Computed values

r²SCAN gives Mo2Mn3Si (R-3m, #166) a largest sphere-integrated spin magnetic moment of 2.58 μB. r2SCAN+rVV10 predicts that thallium tantalum selenide (I-43m, #217) has a splitting of the top two valence bands of 0.21 eV. r²SCAN gives BaRhIrZn (R3m, #160) a nearest-neighbour bond length d(Rh–Ir) of 2.55 Å, a nearest-neighbour bond length d(Ir–Zn) of 2.58 Å and a nearest-neighbour bond length d(Ba–Rh) of 3.07 Å. r²SCAN gives Y2CuAl2 (C2/m, #12) an elastic constant C11 of 126 GPa, an elastic constant C12 of 48.1 GPa, an elastic constant C13 of 45.2 GPa, an elastic constant C22 of 133 GPa, an elastic constant C23 of 53.6 GPa and an elastic constant C33 of 123 GPa. r2SCAN+rVV10 predicts that Ho7FeI12 (R-3, #148) has a nearest-neighbour bond length d(Ho–Fe) of 2.57 Å and a nearest-neighbour bond length d(Ho–I) of 3.01 Å. r²SCAN gives Sc2Zr2Zn (I4/mmm, #139) an imaginary part of the interband dielectric function at 0.5 eV of 104, an imaginary part of the interband dielectric function at 0.75 eV of 62, an imaginary part of the interband dielectric function at 1 eV of 43, an imaginary part of the interband dielectric function at 1.25 eV of 30, an imaginary part of the interband dielectric function at 1.5 eV of 22 and an imaginary part of the interband dielectric function at 2 eV of 14. r2SCAN+rVV10 predicts that Ac2Ni2Se (R-3m, #166) has an enthalpy of formation of -1.0 eV per atom. HSE predicts that Rb2Li2GeS4 (C2/c, #15) has a computed energy band gap of 3.8 eV. r²SCAN predicts that Ca3Au2 (R-3, #148) has a spectral extent of optical hyperbolicity of 0.00 eV and an interband ε_2 averaged over 800–2500 nm of 34. r²SCAN predicts that the 57Fe Mössbauer spectrum of LiNbFeGe (F-43m, #216) has a Fe Mössbauer isomer shift with respect to α-iron of 0.03 mm/s and a quadrupole splitting ΔE_Q of Fe of 0.00 mm/s. r2SCAN+rVV10 shifted to the HSE06 gap gives MgCdBr4 (C2/m) an optical absorption edge at 1 μm⁻¹ (direct transitions only) of 4.58 eV, a computed absorption onset relative to the band gap of 0.23 eV, an optical absorption edge at 10 μm⁻¹ (direct transitions only) of 5.23 eV, a direct absorption coefficient at 589 nm of 0.00 per μm and a limiting efficiency of a 0.5-micrometre-thick solar cell based on the direct absorption spectrum of 0.0 %. r²SCAN gives pyrite-type SiAs2 (Pa-3) a perceptual lightness L* of 76, an a* value of 1, a CIELAB b* of -4 and a chroma C* of 4. r²SCAN gives Ni5Ge2 (P63cm, #185) (remark: metallic, and in good metals electrons carry most of the heat) a ratio of bulk modulus to shear modulus of 4.01, a longitudinal sound velocity of 5.38 km/s, a S-wave velocity V_S of 2.33 km/s, an average sound velocity of 2.63 km/s, a Debye temp. of 347 K and a κ_ph,min of 1.1 W/m-K. r²SCAN gives Cs4UO5 (I4/m, #87) an O 2p electron count per atom (filled states) of 4.8 and an occupied O 2p band center relative to the valence band maximum of -1.62 eV. HSE predicts that BaAl2P2 (P21/c, #14) has a computed min. direct gap of 1.64 eV and a computed band gap including spin-orbit coupling of 1.55 eV. r2SCAN+U+rVV10 predicts that PbFe2Cl6 (C2/c) has an enthalpy of formation of -1.2 eV per atom. r²SCAN predicts that PaCuGeO (P4/nmm) has a nearest-neighbour bond length d(Pa–O) of 2.35 Å and a nearest-neighbour bond length d(Cu–Ge) of 2.42 Å. r2SCAN+rVV10 predicts that TlBi2Cl7 (P-1, #2) has an elastic constant C24 of -0.9 GPa, an elastic constant C25 of -1.6 GPa, an elastic constant C26 of -0.1 GPa, an elastic constant C34 of 1.7 GPa, an elastic constant C35 of 4.2 GPa and an elastic constant C36 of 0.1 GPa. r²SCAN predicts that La3Rh2Ge4 (C2/m, #12) has a nearest-neighbour bond length d(Rh–Ge) of 2.45 Å and a nearest-neighbour bond length d(La–Ge) of 3.11 Å. r²SCAN predicts that SrCa2Pd7Pt2 (R-3m, #166) has a d_NN(Pd–Pd) of 2.68 Å, a nearest-neighbour bond length d(Pd–Pt) of 2.69 Å, a nearest-neighbour bond length d(Ca–Pd) of 3.09 Å and a nearest-neighbour bond length d(Sr–Pt) of 3.14 Å. r²SCAN gives Zr4Co2Al5 (P2/m, #10) a largest sphere-integrated spin magnetic moment of 0.98 μB. r²SCAN predicts that CaCrNiP2 (I-4m2, #119) has a total magnetic moment per atom of 0.4 Bohr magnetons per atom. r²SCAN gives BaAu2Ga (Pnma, #62) a mean atomic volume of 24 Å³/atom. r²SCAN gives ZnPtTeO6 (P42nm, #102) an elastic constant C11 of 244 GPa, an elastic constant C12 of 201 GPa, an elastic constant C13 of 142 GPa, an elastic constant C33 of 447 GPa, an elastic constant C44 of 93.0 GPa and an elastic constant C66 of 185 GPa.